| Crystal | Case | Theory | Remark | Shift of the mean BE(O 1s) − BE(Zn 2p) versus crystalline ZnO, maximum over 7 quenched samples [eV] | run-to-run scatter (1σ, 7 melt-quench runs) of the change in average ΔEB(O 1s − Zn 2p) [eV] |
|---|---|---|---|---|---|
| indium zinc oxide (amorphous, 1 In per 1 Zn) | without defects | LAK ΔSCF on r2SCAN geometries | such values missed their lab check; a learned potential made the glass | -0.44 | 0.06 |
| gallium zinc oxide (amorphous, 1 Ga per 2 Zn) | without defects | r2SCAN ΔSCF | such values missed their lab check; a learned potential made the glass | -0.10 | 0.08 |
| indium zinc oxide (amorphous, 1 In per 3 Zn) | without defects | LAK ΔSCF on r2SCAN geometries | such values missed their lab check; a learned potential made the glass | -0.44 | 0.05 |